{"formula": "isolated neutral Ar–Ar atom pair", "case": "most stable electronic state found", "xc": "scalar-relativistic r2SCAN", "energy difference ΔE between the second-lowest and lowest electronic configurations found at a separation of 0.8 Å [eV]": 0.69, "energy difference ΔE between the second-lowest and lowest electronic configurations found at a separation of 0.9 Å [eV]": 0.14, "energy difference ΔE between the second-lowest and lowest electronic configurations found at a separation of 1 Å [eV]": 0.06, "energy difference ΔE between the second-lowest and lowest electronic configurations found at a separation of 1.1 Å [eV]": 0.52, "energy difference ΔE between the second-lowest and lowest electronic configurations found at a separation of 1.2 Å [eV]": 0.75, "energy difference ΔE between the second-lowest and lowest electronic configurations found at a separation of 1.4 Å [eV]": 0.10}
{"formula": "2H-aluminum nitride", "case": "interstitial Mo atom, 1 × 10²⁰ neutral defects per cubic centimeter", "xc": "PBEsol (partly with r2SCAN force constants) + T-matrix and Boltzmann transport", "remark": "the same calculation in r2SCAN missed its lab check; from a small supercell, whose images affect the defect strongly", "κ_L (⊥ c, 300 K) [W m⁻¹ K⁻¹]": 111, "lattice thermal conductivity along the c axis at 300 K [W m⁻¹ K⁻¹]": 112}
{"formula": "4H-silicon carbide", "sg": "P63mc, no. 186", "case": "Er-on-C substitution, 4H structure, erbium shifted off the quasicubic carbon site to an interstitial-like position next to the vacancy, charge state +3", "xc": "r2SCAN", "d(Er–Si) for the nearest Si atom among the neighbours of Er and of its original site [angstrom]": 2.35, "Er–Si stretching force constant for the nearest Si among the neighbors of Er and of its initial site [eV/Å²]": 15.6, "Er–Si distance for the 2nd nearest Si atom among the neighbors of Er and of its initial site [angstrom]": 2.37, "Er–Si stretching force constant for the 2nd nearest Si atom among the neighbors of Er and of its initial site [eV/Å²]": 17.7, "length of each of the 2 shortest Er–C contacts, counting neighbors of Er and of its unrelaxed position [angstrom]": 2.42, "Er–C stretching force constant for the 2 nearest C atoms among the neighbors of Er and of its initial site [eV/Å²]": 5.6}
{"formula": "Si–O cleavage reaction Si(CH3)(OH)2–OSiH3 + HF2⁻ + NH4⁺ in water (cluster model of low-κ OSG)", "case": "3 more waters included explicitly, 1 mol dm⁻³ etchant with its components already associated, proceeds associatively", "xc": "PBE0-D3(BJ)/SMD//B3LYP-D4", "remark": "this method missed its lab check; the change with temperature is unreliable", "log10 of the Eyring rate constant per bond (s⁻¹) at 80 °C and 1 M preassociated etchant": 0.7}
{"formula": "OH⁻ formation via P atom loss upon electron attachment to gas-phase P(OH)", "xc": "ωB97M-V//ωB97X-D3(BJ)", "remark": "not checked against measurements", "0 K thermochemical limit for the reaction [eV]": 2.12}
{"formula": "NbBr5 + SiH3 → NbBr4 + SiH3Br reaction with all species adsorbed on Si-terminated NbSi2(10-12)", "xc": "r2SCAN+rVV10//rev-vdW-DF2", "remark": "this method puts whole depositions too far uphill", "reaction energy at infinite separation of the adsorbed species [eV]": -0.23}
{"formula": "dissociation of adsorbed BBB into adsorbed B2 and B on Ru(0001)", "xc": "harmonic transition-state theory on optB88-vdW//rev-vdW-DF2", "remark": "the same calculation in rev-vdW-DF2 missed its lab check on barriers", "decadic logarithm of the forward rate coefficient in s⁻¹ at 200 °C": 4.6, "decadic logarithm of the forward rate coefficient in s⁻¹ at 300 °C": 6.1, "decadic logarithm of the forward rate coefficient in s⁻¹ at 400 °C": 7.2, "log10 of the reverse rate constant in s⁻¹ at 300 °C, per site at unit coverages": 8.9}
{"formula": "amorphous InGaZnO4 of low density (5.24 g/cm³)", "case": "Zn atom (bonded to 4 O; 3.80 Å from the defect) at interstitial H (charge -1; as H on metal; nearest metals Zn at 1.8 Å, In at 1.9 Å, In at 2.8 Å, Ga at 2.8 Å and In at 3.1 Å)", "xc": "HSE06 on r2SCAN geometries", "remark": "such values missed their lab check; a learned potential made the glass; usually not the lowest form at this charge", "⁶⁷Zn NQCC (C_Q) [MHz]": 26.6}
{"formula": "hcp Zr (30-31)[1-210] symmetric tilt grain boundary", "xc": "PBEsol", "remark": "not checked against measurements; a lower structure may exist; the work of separation may be too high; may not be converged; may depend on the cell's size", "work of separation of the interface [J/m2]": 3.31}
{"formula": "BH3 adsorbed on bare Ge(100), with buckled dimers (p(2×2))", "case": "coverage 0.78 per nm², intact", "xc": "rev-vdW-DF2//r2SCAN+rVV10", "remark": "the same calculation in r2SCAN+rVV10 missed its lab check; counts from the monomer, though the vapour can be largely dimers", "electronic adsorption energy ΔE_ads, exothermic negative [eV]": -1.19}
{"formula": "gas-phase negative ion formation via e⁻ + AuF3 → AuF2 + F⁻", "xc": "ωB97M-V//ωB97X-D3(BJ)", "remark": "not checked against measurements", "0 K thermochemical limit for the reaction [eV]": -1.60}
{"formula": "carbon-depositing step CCC* → C2* + C* on the (321) face of molybdenum", "xc": "rev-vdW-DF2", "C–C distance at the transition state (breaking bond) [angstrom]": 1.96, "modulus of the imaginary harmonic frequency of the transition structure on a rigid slab [cm^-1]": 326, "net charge on the adsorbate at the saddle point (Bader partitioning) [e]": -2.37, "zero-point energy correction to the forward activation energy [eV]": -0.05}